Calculated properties

## rhombohedral SnP₂S₆ (R3, no. 146)
HSE06+D3 results
formation energy per atom: -0.4 eV per atom

## tetragonal AgHg₂AlS₄ (I-42m, no. 121)
DD-r2SCANH with spin-orbit coupling results
Eg^dir − Eg (DD-r2SCANH): 0.03 eV

## rhombohedral SrZrO₃ (R3m, no. 160)
DD-RSH-CAM with spin-orbit coupling results
computed bandgap difference (lowest direct − fundamental, DD-RSH-CAM): 0.51 eV

## monoclinic Lu₁₂Y₁₁AgO₂₄(O₂)₁₂ (Cm, no. 8)
DFT-r2SCAN results
remark: the magnetic order is undecided
net magnetization: 0.0 μB per atom